Computed values

Calculations on Co₂FeN₃ [Imm2, #44] with r²SCAN yield a modulus of elasticity in shear of 73 GPa and a Young's modulus of 192 GPa. With r2SCAN+U, we obtain for Y4V3SiO16 [P-4m2] a modulus of elasticity in shear of 51 GPa and a Young's modulus of 137 GPa. With r²SCAN, we obtain for Sr3(BO3)2 [R-3c] a modulus of elasticity in shear of 21 GPa and a Young's modulus of 57 GPa. Calculations on ZnBeO₂ [I4̄2d, #122] with r2SCAN, averaged at 300 K, over all directions yield an average hole effective mass of 1.96 m_e. With r²SCAN, we obtain for the (111) surface of Na2CaSiO4 [P213] (another cut) (remark: perhaps lowered by a distortion) a specific surface energy of 0.70 J/m2. Calculations on Ba12Pd23B [P3m1] with r²SCAN yield a mass density of 8.71 g/cm3, a ΔE vs. competing phases of 47 meV/atom, a cohesive energy of the solid of 4.06 eV per atom and a density of states at the Fermi energy of 0.24 per eV per atom. Calculations on BaYCuSe₃ [Cmcm, #63] with r²SCAN yield a high-frequency dielectric constant ε∞ (r2SCAN) of 6.69. Calculations on Zr₃TaBN₃ [Cmcm, #63] with r²SCAN yield a formation enthalpy of -1.66 eV per atom.